First-principles data

* hydroxylated m-HfO₂(1̄11) with terminal and bridging OH coverages of 2.3 and 2.3 nm⁻², surface Hf atom (bonded to 6 O, and to I of the adsorbate; 1.8 Å below the adsorbate-free surface's top heavy atom; one of 3 alike) beside reacted HfI4 (split into HfI3 (on Hf and O) and I (on Hf)), coverage 0.76 per nm²: r²SCAN+rVV10 (remark: other products may be lower) shortest Hf–O bond 2.03 Å, maximum Hf–O bond length 2.41 Å, r(Hf_surf–I_ads) 3.21 Å